Relaxed structures from a DFT study of the etch step *OH + *OH → *O + H2O(g) (H2O forming from OH and a neighbouring OH; once the site has reacted with 2 HCl) on bare tetragonal SrTiO3(001), TiO2-ended

They can include metastable forms and reference structures, such as a clean host or a free molecule. Learned potentials proposed many of the starting structures, and made any amorphous part.

A slab (Cl2H2O64Sr16Ti24), relaxed in r2SCAN+rVV10 with the first 40 atoms held:
108
Lattice="11.0046 0 0 0 11.0046 0 0 0 22.5" pbc="T T F"
O 1.368 1.44 6.019
O 4.113 1.425 6.011
O 6.871 1.44 6.019
O 9.615 1.425 6.011
O 1.376 4.192 6.007
O 4.133 4.176 6
O 6.878 4.192 6.007
O 9.636 4.176 6
O 1.368 6.943 6.019
O 4.113 6.928 6.011
O 6.871 6.943 6.019
O 9.615 6.928 6.011
O 1.376 9.694 6.007
O 4.133 9.679 6
O 6.878 9.694 6.007
O 9.636 9.679 6
Ti 2.747 2.672 6.094
Ti 8.249 2.672 6.094
Ti 5.495 5.42 6.092
Ti 10.997 5.42 6.092
Ti 2.747 8.175 6.094
Ti 8.249 8.175 6.094
Ti 5.495 10.922 6.092
Ti 10.997 10.922 6.092
Sr -0.001 2.709 7.84
Sr 5.502 2.709 7.84
Sr 2.739 5.46 7.839
Sr 8.241 5.46 7.839
Sr -0.001 8.211 7.84
Sr 5.502 8.211 7.84
Sr 2.739 10.963 7.839
Sr 8.241 10.963 7.839
O 5.492 0.015 7.94
O 10.994 0.015 7.94
O 2.755 2.787 7.94
O 8.258 2.787 7.94
O 5.492 5.518 7.94
O 10.994 5.518 7.94
O 2.755 8.29 7.94
O 8.258 8.29 7.94
O 6.965 6.823 9.843
O 1.458 1.293 9.855
O 6.962 1.305 9.882
O 4.226 1.467 9.891
O 9.735 1.465 9.874
O 1.295 4.078 9.912
O 9.555 4.235 9.915
Ti 5.475 5.444 9.88
Ti 10.966 5.449 9.88
O 1.458 6.83 9.867
O 4.207 6.992 9.861
O 9.714 6.986 9.875
Ti 2.739 8.195 9.874
Ti 8.215 8.202 9.876
O 1.301 9.575 9.938
O 6.816 9.571 9.901
O 4.052 9.727 9.919
Ti 5.465 10.989 9.881
Ti 10.979 10.969 9.876
Ti 2.711 2.694 9.991
Ti 8.248 2.684 9.99
O 6.798 4.082 9.957
O 4.057 4.237 9.953
O 9.568 9.729 9.963
O 2.701 2.671 11.846
O 0.017 5.575 11.835
O 5.514 5.663 11.84
Sr 10.976 8.19 11.845
O 5.518 11.002 11.842
Sr 2.745 0.024 11.891
Sr 8.188 0.012 11.907
O 0.033 0.1 11.903
Sr 5.464 2.728 11.929
O 8.33 2.68 11.85
Sr 10.978 2.76 11.932
Sr 2.691 5.449 11.888
Sr 8.227 5.45 11.892
O 2.765 8.215 11.857
O 8.225 8.198 11.851
Sr 5.462 8.302 11.86
O 6.828 4.126 13.648
O 4.134 4.191 13.635
Ti 5.396 0.012 13.694
O 4.204 1.391 13.741
O 6.966 1.361 13.726
O 1.373 4.058 13.709
O 9.643 4.173 13.676
Ti 10.88 5.511 13.686
Ti 5.484 5.607 13.657
Ti 2.716 8.161 13.683
Ti 8.155 8.253 13.677
O 9.615 9.663 13.719
Ti 0 10.81 13.694
O 6.924 6.84 13.834
O 1.451 6.851 13.789
O 4.179 6.919 13.831
O 9.689 6.912 13.784
O 1.376 9.586 13.789
O 6.906 9.591 13.757
O 4.131 9.667 13.762
O 9.904 1.474 14.027
Ti 8.045 2.818 13.969
Ti 2.808 2.968 14.006
O 1.549 1.192 14.081
H 2.189 0.672 14.59
H 10.342 2.012 14.704
Cl 8.259 2.924 16.222
Cl 2.92 2.931 16.261

A slab (Cl2H2O64Sr16Ti24), relaxed in r2SCAN+rVV10 with the first 40 atoms held:
108
Lattice="11.0046 0 0 0 11.0046 0 0 0 22.5" pbc="T T F"
O 1.368 1.44 6.019
O 4.113 1.425 6.011
O 6.871 1.44 6.019
O 9.615 1.425 6.011
O 1.376 4.192 6.007
O 4.133 4.176 6
O 6.878 4.192 6.007
O 9.636 4.176 6
O 1.368 6.943 6.019
O 4.113 6.928 6.011
O 6.871 6.943 6.019
O 9.615 6.928 6.011
O 1.376 9.694 6.007
O 4.133 9.679 6
O 6.878 9.694 6.007
O 9.636 9.679 6
Ti 2.747 2.672 6.094
Ti 8.249 2.672 6.094
Ti 5.495 5.42 6.092
Ti 10.997 5.42 6.092
Ti 2.747 8.175 6.094
Ti 8.249 8.175 6.094
Ti 5.495 10.922 6.092
Ti 10.997 10.922 6.092
Sr -0.001 2.709 7.84
Sr 5.502 2.709 7.84
Sr 2.739 5.46 7.839
Sr 8.241 5.46 7.839
Sr -0.001 8.211 7.84
Sr 5.502 8.211 7.84
Sr 2.739 10.963 7.839
Sr 8.241 10.963 7.839
O 5.492 0.015 7.94
O 10.994 0.015 7.94
O 2.755 2.787 7.94
O 8.258 2.787 7.94
O 5.492 5.518 7.94
O 10.994 5.518 7.94
O 2.755 8.29 7.94
O 8.258 8.29 7.94
O 6.957 6.824 9.833
O 1.458 1.296 9.856
O 6.966 1.32 9.871
O 4.229 1.476 9.895
Ti 8.256 2.69 9.883
O 1.28 4.066 9.899
O 6.786 4.076 9.864
O 9.535 4.243 9.902
Ti 5.502 5.449 9.87
Ti 10.993 5.437 9.887
O 1.462 6.809 9.873
O 4.204 6.994 9.925
O 9.708 6.992 9.904
Ti 2.729 8.201 9.881
Ti 8.25 8.215 9.869
O 1.288 9.542 9.872
O 6.793 9.57 9.873
O 4.038 9.734 9.932
Ti 5.467 10.963 9.883
O 9.707 1.49 9.959
Ti 2.732 2.688 9.973
O 4.049 4.245 9.954
O 9.534 9.729 9.96
Ti 0.016 10.957 9.992
O 2.702 2.687 11.839
O 8.165 2.812 11.841
O 11.003 5.534 11.842
O 5.609 5.561 11.848
O 8.158 8.19 11.847
Sr 5.498 8.287 11.844
O 5.555 10.99 11.838
Sr 8.217 0 11.873
Sr 5.461 2.754 11.88
Sr 2.723 5.469 11.895
Sr 8.287 5.518 11.86
O 2.679 8.262 11.873
Sr 10.992 8.275 11.888
O 0.108 10.979 11.884
Sr 2.724 0.04 11.97
Sr 0.048 2.715 11.984
O 9.581 1.359 13.638
O 4.138 4.161 13.641
Ti 5.5 0.12 13.684
O 4.167 1.358 13.672
Ti 8.225 2.849 13.668
O 1.378 4.06 13.693
Ti 5.58 5.533 13.663
Ti 10.999 5.591 13.69
O 4.148 6.855 13.749
Ti 2.89 8.201 13.69
Ti 8.148 8.27 13.677
O 4.047 9.615 13.745
O 9.583 9.592 13.654
O 6.885 1.335 13.782
O 6.838 4.102 13.814
O 9.603 4.077 13.755
O 1.388 6.782 13.826
O 9.646 6.858 13.769
O 6.855 9.558 13.783
O 1.425 1.181 13.895
Ti 2.822 2.95 13.935
O 6.893 6.831 13.857
Ti 10.715 0.01 13.961
O 1.255 9.381 14.07
H 0.692 8.79 14.592
H 1.701 1.014 14.814
Cl 10.742 0.016 16.234
Cl 2.841 2.703 16.194

A slab (Cl2H2O64Sr16Ti24), relaxed in r2SCAN+rVV10 with the first 40 atoms held:
108
Lattice="11.0046 0 0 0 11.0046 0 0 0 22.5" pbc="T T F"
O 1.368 1.44 6.019
O 4.113 1.425 6.011
O 6.871 1.44 6.019
O 9.615 1.425 6.011
O 1.376 4.192 6.007
O 4.133 4.176 6
O 6.878 4.192 6.007
O 9.636 4.176 6
O 1.368 6.943 6.019
O 4.113 6.928 6.011
O 6.871 6.943 6.019
O 9.615 6.928 6.011
O 1.376 9.694 6.007
O 4.133 9.679 6
O 6.878 9.694 6.007
O 9.636 9.679 6
Ti 2.747 2.672 6.094
Ti 8.249 2.672 6.094
Ti 5.495 5.42 6.092
Ti 10.997 5.42 6.092
Ti 2.747 8.175 6.094
Ti 8.249 8.175 6.094
Ti 5.495 10.922 6.092
Ti 10.997 10.922 6.092
Sr -0.001 2.709 7.84
Sr 5.502 2.709 7.84
Sr 2.739 5.46 7.839
Sr 8.241 5.46 7.839
Sr -0.001 8.211 7.84
Sr 5.502 8.211 7.84
Sr 2.739 10.963 7.839
Sr 8.241 10.963 7.839
O 5.492 0.015 7.94
O 10.994 0.015 7.94
O 2.755 2.787 7.94
O 8.258 2.787 7.94
O 5.492 5.518 7.94
O 10.994 5.518 7.94
O 2.755 8.29 7.94
O 8.258 8.29 7.94
O 6.981 6.804 9.822
O 1.474 1.289 9.858
O 6.982 1.31 9.881
O 4.24 1.468 9.88
O 9.723 1.484 9.87
Ti 8.218 2.704 9.885
O 1.3 4.068 9.915
O 6.822 4.062 9.946
O 9.555 4.227 9.907
Ti 5.451 5.491 9.872
Ti 10.956 5.453 9.883
O 1.471 6.808 9.868
O 4.231 6.974 9.855
O 9.722 6.976 9.879
Ti 2.692 8.224 9.881
Ti 8.213 8.217 9.871
O 6.82 9.563 9.891
O 4.062 9.718 9.929
Ti 5.44 10.982 9.887
Ti 10.958 0.001 9.992
Ti 2.699 2.696 9.973
O 4.076 4.228 9.955
O 1.316 9.551 9.959
O 9.562 9.714 9.968
O 5.555 0.006 11.834
O 2.723 2.687 11.842
O 5.565 5.645 11.843
O 10.992 5.551 11.845
O 2.803 8.152 11.844
O 8.185 8.162 11.846
O 10.993 0.128 11.889
Sr 5.432 2.739 11.879
O 8.324 2.702 11.868
Sr 2.694 5.462 11.87
Sr 8.236 5.491 11.86
Sr 10.961 8.224 11.867
Sr 5.457 8.301 11.853
Sr 8.219 10.983 11.897
Sr 2.686 0.038 11.977
Sr 0.02 2.721 11.982
O 4.165 4.182 13.622
O 1.36 9.557 13.638
O 9.597 9.63 13.641
Ti 5.395 0.013 13.681
O 4.225 1.391 13.703
Ti 8.108 2.781 13.686
O 1.413 4.117 13.688
O 6.869 4.124 13.717
Ti 10.896 5.527 13.693
Ti 5.508 5.592 13.658
Ti 2.734 8.148 13.67
Ti 8.14 8.242 13.679
O 4.126 9.657 13.731
O 6.98 1.354 13.769
O 9.661 4.156 13.797
O 1.444 6.858 13.8
O 4.187 6.9 13.826
O 9.684 6.906 13.781
O 6.901 9.581 13.759
O 1.476 1.3 13.913
Ti 2.819 2.975 13.941
O 6.928 6.831 13.869
Ti 10.985 10.72 13.939
O 9.746 1.511 14.037
H 10.315 2.02 14.633
H 1.716 1.091 14.834
Cl 2.868 2.809 16.207
Cl 0.112 10.789 16.219

A slab (Cl2O63Sr16Ti24), relaxed in r2SCAN+rVV10 with the first 40 atoms held:
105
Lattice="11.0046 0 0 0 11.0046 0 0 0 22.5" pbc="T T F"
O 1.368 1.44 6.019
O 4.113 1.425 6.011
O 6.871 1.44 6.019
O 9.615 1.425 6.011
O 1.376 4.192 6.007
O 4.133 4.176 6
O 6.878 4.192 6.007
O 9.636 4.176 6
O 1.368 6.943 6.019
O 4.113 6.928 6.011
O 6.871 6.943 6.019
O 9.615 6.928 6.011
O 1.376 9.694 6.007
O 4.133 9.679 6
O 6.878 9.694 6.007
O 9.636 9.679 6
Ti 2.747 2.672 6.094
Ti 8.249 2.672 6.094
Ti 5.495 5.42 6.092
Ti 10.997 5.42 6.092
Ti 2.747 8.175 6.094
Ti 8.249 8.175 6.094
Ti 5.495 10.922 6.092
Ti 10.997 10.922 6.092
Sr -0.001 2.709 7.84
Sr 5.502 2.709 7.84
Sr 2.739 5.46 7.839
Sr 8.241 5.46 7.839
Sr -0.001 8.211 7.84
Sr 5.502 8.211 7.84
Sr 2.739 10.963 7.839
Sr 8.241 10.963 7.839
O 5.492 0.015 7.94
O 10.994 0.015 7.94
O 2.755 2.787 7.94
O 8.258 2.787 7.94
O 5.492 5.518 7.94
O 10.994 5.518 7.94
O 2.755 8.29 7.94
O 8.258 8.29 7.94
O 9.718 1.499 9.841
O 1.445 1.294 9.898
O 6.971 1.312 9.887
O 4.23 1.478 9.881
Ti 8.27 2.673 9.908
O 1.27 4.07 9.902
O 4.043 4.254 9.896
O 9.522 4.25 9.919
Ti 5.497 5.437 9.888
Ti 10.984 5.445 9.887
O 1.463 6.822 9.874
O 6.968 6.811 9.863
O 4.221 7.006 9.863
O 9.719 7 9.875
Ti 2.766 8.176 9.886
Ti 8.253 8.205 9.876
O 6.789 9.564 9.896
O 4.024 9.745 9.896
O 9.526 9.744 9.903
Ti 5.469 10.96 9.882
Ti 11.001 10.959 9.91
Ti 2.747 2.701 9.971
O 6.792 4.061 9.978
O 1.267 9.576 9.98
O 2.76 2.739 11.807
O 5.467 5.585 11.845
O 10.982 5.551 11.838
O 8.236 8.212 11.842
O 5.503 10.978 11.834
Sr 2.79 0.051 11.923
O 10.834 0.101 11.9
O 8.366 2.605 11.902
Sr 5.42 2.748 11.933
Sr 0.071 2.77 11.916
Sr 2.729 5.439 11.937
Sr 8.257 5.537 11.903
O 2.788 8.198 11.852
Sr 10.996 8.231 11.898
Sr 5.528 8.278 11.89
Sr 8.203 10.962 11.869
Ti 5.494 0.089 13.688
O 1.316 1.329 13.671
O 4.138 1.308 13.711
O 6.882 1.337 13.723
Ti 8.165 2.896 13.719
O 1.371 4.106 13.698
O 4.122 4.093 13.708
O 6.852 4.108 13.706
O 9.61 4.052 13.722
Ti 5.488 5.594 13.678
Ti 10.996 5.585 13.691
Ti 2.84 8.239 13.673
Ti 8.256 8.336 13.693
O 1.376 9.6 13.714
O 9.618 9.581 13.72
Ti 0.17 10.926 13.724
O 4.08 6.827 13.832
O 6.832 6.828 13.794
O 9.598 6.81 13.792
O 1.338 6.86 13.774
O 4.111 9.563 13.766
O 6.881 9.573 13.754
Ti 2.742 2.876 13.995
Cl 9.586 1.301 15.066
Cl 2.725 2.708 16.237

A slab (Cl2O63Sr16Ti24), relaxed in r2SCAN+rVV10 with the first 40 atoms held:
105
Lattice="11.0046 0 0 0 11.0046 0 0 0 22.5" pbc="T T F"
O 1.368 1.44 6.019
O 4.113 1.425 6.011
O 6.871 1.44 6.019
O 9.615 1.425 6.011
O 1.376 4.192 6.007
O 4.133 4.176 6
O 6.878 4.192 6.007
O 9.636 4.176 6
O 1.368 6.943 6.019
O 4.113 6.928 6.011
O 6.871 6.943 6.019
O 9.615 6.928 6.011
O 1.376 9.694 6.007
O 4.133 9.679 6
O 6.878 9.694 6.007
O 9.636 9.679 6
Ti 2.747 2.672 6.094
Ti 8.249 2.672 6.094
Ti 5.495 5.42 6.092
Ti 10.997 5.42 6.092
Ti 2.747 8.175 6.094
Ti 8.249 8.175 6.094
Ti 5.495 10.922 6.092
Ti 10.997 10.922 6.092
Sr -0.001 2.709 7.84
Sr 5.502 2.709 7.84
Sr 2.739 5.46 7.839
Sr 8.241 5.46 7.839
Sr -0.001 8.211 7.84
Sr 5.502 8.211 7.84
Sr 2.739 10.963 7.839
Sr 8.241 10.963 7.839
O 5.492 0.015 7.94
O 10.994 0.015 7.94
O 2.755 2.787 7.94
O 8.258 2.787 7.94
O 5.492 5.518 7.94
O 10.994 5.518 7.94
O 2.755 8.29 7.94
O 8.258 8.29 7.94
O 9.725 1.51 9.839
O 1.451 1.29 9.899
O 6.978 1.309 9.897
O 4.236 1.486 9.881
Ti 8.273 2.666 9.909
O 1.263 4.066 9.9
O 4.039 4.26 9.891
O 9.518 4.258 9.916
Ti 5.499 5.429 9.887
Ti 10.984 5.436 9.887
O 1.471 6.816 9.872
O 6.974 6.808 9.867
O 4.227 7.013 9.864
O 9.724 7.012 9.875
Ti 2.765 8.168 9.887
Ti 8.257 8.198 9.878
O 6.777 9.562 9.9
O 4.018 9.753 9.899
O 9.516 9.756 9.9
Ti 5.469 10.949 9.882
Ti 11 10.949 9.91
Ti 2.752 2.69 9.968
O 6.787 4.058 9.982
O 1.259 9.569 9.978
O 2.756 2.758 11.804
O 5.465 5.592 11.845
O 10.98 5.571 11.834
O 8.232 8.235 11.843
O 5.493 11 11.842
Sr 2.786 0.031 11.935
O 10.837 0.113 11.893
O 8.387 2.627 11.909
Sr 0.081 2.74 11.9
Sr 5.42 2.718 11.935
Sr 2.731 5.409 11.928
Sr 8.259 5.516 11.908
O 2.786 8.209 11.852
Sr 11.003 8.205 11.909
Sr 5.521 8.25 11.892
Sr 8.203 10.947 11.883
O 1.314 1.357 13.665
O 4.107 1.388 13.727
O 6.891 1.407 13.729
Ti 8.079 2.831 13.722
O 4.123 4.125 13.71
O 6.858 4.14 13.707
O 9.622 4.133 13.717
O 1.342 4.171 13.679
Ti 0.001 5.395 13.683
Ti 5.486 5.598 13.675
Ti 2.744 8.153 13.675
Ti 8.345 8.256 13.693
O 1.38 9.636 13.711
O 9.596 9.642 13.722
Ti 0.16 10.939 13.72
Ti 5.494 10.905 13.692
O 1.365 6.927 13.777
O 4.101 6.873 13.83
O 6.825 6.868 13.784
O 9.583 6.902 13.788
O 4.119 9.643 13.764
O 6.848 9.65 13.762
Ti 2.875 2.745 13.996
Cl 9.622 1.389 15.071
Cl 2.684 2.76 16.236

A slab (Cl2O63Sr16Ti24), relaxed in r2SCAN+rVV10 with the first 40 atoms held:
105
Lattice="11.0046 0 0 0 11.0046 0 0 0 22.5" pbc="T T F"
O 1.368 1.44 6.019
O 4.113 1.425 6.011
O 6.871 1.44 6.019
O 9.615 1.425 6.011
O 1.376 4.192 6.007
O 4.133 4.176 6
O 6.878 4.192 6.007
O 9.636 4.176 6
O 1.368 6.943 6.019
O 4.113 6.928 6.011
O 6.871 6.943 6.019
O 9.615 6.928 6.011
O 1.376 9.694 6.007
O 4.133 9.679 6
O 6.878 9.694 6.007
O 9.636 9.679 6
Ti 2.747 2.672 6.094
Ti 8.249 2.672 6.094
Ti 5.495 5.42 6.092
Ti 10.997 5.42 6.092
Ti 2.747 8.174 6.094
Ti 8.249 8.174 6.094
Ti 5.495 10.922 6.092
Ti 10.997 10.922 6.092
Sr -0.001 2.709 7.84
Sr 5.502 2.709 7.84
Sr 2.739 5.46 7.839
Sr 8.241 5.46 7.839
Sr -0.001 8.211 7.84
Sr 5.502 8.211 7.84
Sr 2.739 10.963 7.839
Sr 8.241 10.963 7.839
O 5.492 0.016 7.94
O 10.994 0.016 7.94
O 2.755 2.787 7.94
O 8.258 2.787 7.94
O 5.492 5.518 7.94
O 10.994 5.518 7.94
O 2.755 8.29 7.94
O 8.258 8.29 7.94
O 1.466 1.309 9.818
O 6.974 1.3 9.869
O 4.215 1.493 9.915
O 9.727 1.506 9.89
Ti 2.752 2.678 9.903
Ti 8.234 2.689 9.882
O 6.788 4.042 9.885
O 1.273 4.064 9.91
O 9.533 4.253 9.921
Ti 10.988 5.437 9.885
O 1.461 6.816 9.871
O 6.985 6.815 9.859
O 4.207 6.999 9.879
O 9.73 7.014 9.875
Ti 2.747 8.181 9.885
Ti 8.246 8.172 9.882
O 1.279 9.576 9.906
O 6.789 9.565 9.885
O 4.033 9.752 9.908
Ti 5.494 10.931 9.886
Ti 10.998 10.961 9.902
O 4.005 4.217 9.975
Ti 5.485 5.439 9.983
O 9.549 9.77 9.974
O 5.536 0.017 11.844
O 8.241 2.738 11.841
O 5.535 5.553 11.812
O 11 5.554 11.842
O 8.236 8.241 11.843
O 2.725 8.264 11.83
O 0.118 0.158 11.9
O 2.591 2.592 11.907
Sr 5.533 2.759 11.925
Sr 10.964 2.778 11.878
Sr 2.766 5.52 11.916
Sr 8.203 5.463 11.931
Sr 0.001 8.203 11.898
Sr 5.476 8.196 11.933
Sr 2.759 10.947 11.871
Sr 8.212 10.98 11.907
O 4.137 4.132 13.611
O 4.126 1.378 13.725
O 9.64 1.397 13.729
Ti 8.266 2.643 13.689
Ti 2.843 2.918 13.715
O 1.408 4.128 13.716
O 9.65 4.147 13.744
O 6.874 4.162 13.718
Ti 10.916 5.502 13.684
O 4.101 6.911 13.689
O 6.877 6.889 13.741
Ti 2.76 8.147 13.687
Ti 8.165 8.237 13.673
O 9.645 9.62 13.717
O 1.377 9.704 13.717
O 4.158 9.653 13.747
Ti 10.94 10.844 13.723
Ti 5.408 11.002 13.683
O 6.897 1.407 13.793
O 1.376 6.921 13.783
O 9.632 6.883 13.778
O 6.924 9.625 13.771
Ti 5.623 5.476 13.981
Cl 1.361 1.409 15.084
Cl 5.407 5.465 16.222

A slab (Cl2O63Sr16Ti24), relaxed in r2SCAN+rVV10 with the first 40 atoms held:
105
Lattice="11.0046 0 0 0 11.0046 0 0 0 22.5" pbc="T T F"
O 1.368 1.44 6.019
O 4.113 1.425 6.011
O 6.871 1.44 6.019
O 9.615 1.425 6.011
O 1.376 4.192 6.007
O 4.133 4.176 6
O 6.878 4.192 6.007
O 9.636 4.176 6
O 1.368 6.943 6.019
O 4.113 6.928 6.011
O 6.871 6.943 6.019
O 9.615 6.928 6.011
O 1.376 9.694 6.007
O 4.133 9.679 6
O 6.878 9.694 6.007
O 9.636 9.679 6
Ti 2.747 2.672 6.094
Ti 8.249 2.672 6.094
Ti 5.495 5.42 6.092
Ti 10.997 5.42 6.092
Ti 2.747 8.175 6.094
Ti 8.249 8.175 6.094
Ti 5.495 10.922 6.092
Ti 10.997 10.922 6.092
Sr -0.001 2.709 7.84
Sr 5.502 2.709 7.84
Sr 2.739 5.46 7.839
Sr 8.241 5.46 7.839
Sr -0.001 8.211 7.84
Sr 5.502 8.211 7.84
Sr 2.739 10.963 7.839
Sr 8.241 10.963 7.839
O 5.492 0.015 7.94
O 10.994 0.015 7.94
O 2.755 2.787 7.94
O 8.258 2.787 7.94
O 5.492 5.518 7.94
O 10.994 5.518 7.94
O 2.755 8.29 7.94
O 8.258 8.29 7.94
O 9.735 1.514 9.844
O 1.46 1.292 9.894
O 6.987 1.307 9.893
O 4.242 1.486 9.876
Ti 8.26 2.662 9.909
O 1.267 4.067 9.903
O 4.042 4.261 9.893
O 9.52 4.261 9.918
Ti 5.483 5.428 9.889
Ti 10.968 5.439 9.883
O 1.473 6.817 9.873
O 6.981 6.807 9.861
O 4.229 7.014 9.863
O 9.73 7.011 9.872
Ti 2.755 8.167 9.887
Ti 8.236 8.195 9.881
O 6.786 9.557 9.899
O 4.021 9.753 9.9
O 9.526 9.76 9.91
Ti 5.455 10.95 9.887
Ti 10.985 10.948 9.908
Ti 2.736 2.686 9.965
O 6.791 4.057 9.979
O 1.264 9.573 9.981
O 2.773 2.754 11.804
O 5.488 5.601 11.841
O 10.998 5.563 11.837
O 8.261 8.226 11.844
O 5.513 10.997 11.835
Sr 2.746 0.029 11.927
O 10.872 0.129 11.905
O 8.391 2.632 11.906
Sr 5.394 2.717 11.93
Sr 0.054 2.756 11.903
Sr 2.696 5.405 11.917
Sr 8.222 5.508 11.899
O 2.796 8.21 11.852
Sr 10.971 8.194 11.903
Sr 5.491 8.255 11.908
Sr 8.189 10.941 11.894
Ti 5.395 0.002 13.69
O 1.369 1.389 13.681
O 4.163 1.356 13.709
O 6.928 1.396 13.735
Ti 8.084 2.822 13.721
O 1.395 4.13 13.694
O 6.888 4.15 13.713
O 9.655 4.122 13.712
O 4.171 4.169 13.691
Ti 5.394 5.497 13.672
Ti 10.904 5.487 13.687
Ti 2.754 8.146 13.675
Ti 8.156 8.24 13.698
O 1.414 9.638 13.722
O 9.679 9.654 13.735
Ti 0.08 10.832 13.729
O 1.426 6.897 13.778
O 4.163 6.905 13.833
O 6.923 6.882 13.784
O 9.68 6.874 13.797
O 4.159 9.634 13.76
O 6.929 9.624 13.755
Ti 2.606 2.738 13.989
Cl 9.679 1.415 15.065
Cl 2.758 2.747 16.232

A slab (Cl2O63Sr16Ti24), relaxed in r2SCAN+rVV10 with the first 40 atoms held:
105
Lattice="11.0046 0 0 0 11.0046 0 0 0 22.5" pbc="T T F"
O 1.368 1.44 6.019
O 4.113 1.425 6.011
O 6.871 1.44 6.019
O 9.615 1.425 6.011
O 1.376 4.192 6.007
O 4.133 4.176 6
O 6.878 4.192 6.007
O 9.636 4.176 6
O 1.368 6.943 6.019
O 4.113 6.928 6.011
O 6.871 6.943 6.019
O 9.615 6.928 6.011
O 1.376 9.694 6.007
O 4.133 9.679 6
O 6.878 9.694 6.007
O 9.636 9.679 6
Ti 2.747 2.672 6.094
Ti 8.249 2.672 6.094
Ti 5.495 5.42 6.092
Ti 10.997 5.42 6.092
Ti 2.747 8.175 6.094
Ti 8.249 8.175 6.094
Ti 5.495 10.922 6.092
Ti 10.997 10.922 6.092
Sr -0.001 2.709 7.84
Sr 5.502 2.709 7.84
Sr 2.739 5.46 7.839
Sr 8.241 5.46 7.839
Sr -0.001 8.211 7.84
Sr 5.502 8.211 7.84
Sr 2.739 10.963 7.839
Sr 8.241 10.963 7.839
O 5.492 0.015 7.94
O 10.994 0.015 7.94
O 2.755 2.787 7.94
O 8.258 2.787 7.94
O 5.492 5.518 7.94
O 10.994 5.518 7.94
O 2.755 8.29 7.94
O 8.258 8.29 7.94
O 1.511 1.292 9.817
O 6.986 6.778 9.798
O 6.99 1.291 9.861
O 4.25 1.482 9.909
O 9.732 1.489 9.891
Ti 2.677 2.72 9.905
Ti 8.216 2.707 9.886
O 1.313 4.045 9.913
O 6.809 4.046 9.908
O 9.561 4.224 9.924
Ti 5.46 5.496 9.885
Ti 10.937 5.49 9.89
O 1.489 6.789 9.862
O 4.235 6.975 9.898
O 9.737 6.975 9.886
Ti 2.68 8.238 9.879
Ti 8.184 8.231 9.886
O 1.308 9.533 9.889
O 6.803 9.539 9.875
O 4.053 9.732 9.935
Ti 5.441 11.001 9.888
O 4.062 4.221 9.996
O 9.551 9.71 10.019
Ti 10.962 11.002 10.013
O 5.576 0 11.835
O 0.147 0.125 11.84
O 0.022 5.549 11.839
O 8.103 8.096 11.842
O 2.731 8.233 11.847
Sr 8.229 0.013 11.928
O 2.652 2.623 11.905
O 8.252 2.716 11.851
Sr 5.508 2.759 11.886
Sr 8.228 5.467 11.897
Sr 2.705 5.565 11.887
O 5.596 5.594 11.857
Sr 5.42 8.305 11.878
Sr 10.965 8.262 11.885
Sr 2.699 10.994 11.927
Sr 10.954 2.729 11.954
O 9.582 9.561 13.487
Ti 5.416 0.022 13.677
O 9.711 1.298 13.742
O 4.198 1.387 13.676
Ti 8.163 2.745 13.704
Ti 2.846 2.957 13.721
O 1.451 4.141 13.696
O 4.199 4.142 13.735
O 6.928 4.086 13.75
O 9.697 4.104 13.747
Ti 10.91 5.522 13.684
Ti 5.493 5.629 13.686
Ti 8.122 8.226 13.673
Ti 2.621 8.292 13.695
O 1.361 9.646 13.725
O 4.141 9.652 13.732
O 6.942 1.345 13.807
O 1.417 6.895 13.804
O 4.173 6.876 13.757
O 9.659 6.86 13.763
O 6.898 9.571 13.772
O 6.917 6.815 13.935
Ti 10.718 10.812 14.081
Cl 1.585 1.449 15.047
Cl 10.351 10.356 16.268
